Computed values

Formula & Case & Functional & Remark & Free energy of adsorption with harmonic vibrational contributions at 200 °C and 10 Pa [eV] & Free energy of adsorption with harmonic vibrational contributions at 300 °C and 10 Pa [eV] & Free energy of adsorption with harmonic vibrational contributions at 400 °C and 10 Pa [eV] \\
\hline
H$_{2}$ adsorbate on γ-phase TiAl(110) with Al termination & - & optB88-vdW//rev-vdW-DF2 & the same calculation in rev-vdW-DF2 missed its lab check on binding energies & 0.64 & 0.78 & 0.91 \\
Al(CH3CH(CH2)CH3)I2 adsorbed on Al/Sc-terminated Al3Sc(111) & - & RPBE//rev-vdW-DF2 & the same calculation in rev-vdW-DF2 missed its lab check on binding energies; some starts fell apart, so it may be short-lived & 0.45 & 0.74 & 1.02 \\
Ru(C2H5)Cp(CO)2 adsorbed on Ru(0001) & - & optB88-vdW//rev-vdW-DF2 & the same calculation in rev-vdW-DF2 missed its lab check on binding energies & -1.14 & -0.83 & -0.51 \\
WO2 adsorbed on Si-terminated tetragonal WSi2(112) & - & rev-vdW-DF2 & this method missed its lab check on binding energies; the surface itself rearranges & -4.48 & -4.20 & -3.92 \\
tmeda adsorbed on Al/Ni-terminated NiAl(110) & tmeda: tetramethylethylenediamine & rev-vdW-DF2 & this method missed its lab check on binding energies & 0.06 & 0.36 & 0.65 \\
Ir(C2H4)2Cp adsorbed on Si-terminated IrSi(011) (axes b < a < c) & - & optB88-vdW//rev-vdW-DF2 & the same calculation in rev-vdW-DF2 missed its lab check on binding energies; an adsorbed state has a lower form, perhaps behind a barrier & 0.27 & 0.56 & 0.84 \\
TiF$_{4}$ on Si/Ti-terminated Ti$_{5}$Si$_{3}$(0001) & - & optB88-vdW//rev-vdW-DF2 & the same calculation in rev-vdW-DF2 missed its lab check on binding energies; the program warned about an electronic state & -1.24 & -0.98 & -0.72 \\
Al(C$_{2}$H$_{5}$)$_{2}$F adsorbed on the (110) facet of Al$_{3}$Ta with Al as the terminating layer & - & RPBE//rev-vdW-DF2 & the same calculation in rev-vdW-DF2 missed its lab check on binding energies & 0.77 & 1.07 & 1.36 \\
WBr5 adsorbed on the W(110) surface & - & r²SCAN+rVV10//rev-vdW-DF2 & the same calculation in rev-vdW-DF2 missed its lab check on binding energies; some starts fell apart, so it may be short-lived & -5.29 & -5.00 & -4.72 \\
HCl adsorbed on Ir(111) & - & r²SCAN+rVV10//rev-vdW-DF2 & the same calculation in rev-vdW-DF2 missed its lab check on binding energies & 0.55 & 0.74 & 0.93 \\
cyclo[CH2CH2CH2CH2CHCH] adsorbed on Mo(111) & - & r²SCAN+rVV10//rev-vdW-DF2 & the same calculation in rev-vdW-DF2 missed its lab check on binding energies & -0.63 & -0.35 & -0.07 \\
CH$_{3}$Br/TiSi$_{2}$(021) adsorption system (C49 phase, Si outermost layer, axes ordered a < c < b) & - & rev-vdW-DF2 & this method missed its lab check on binding energies & 0.72 & 0.94 & 1.16 \\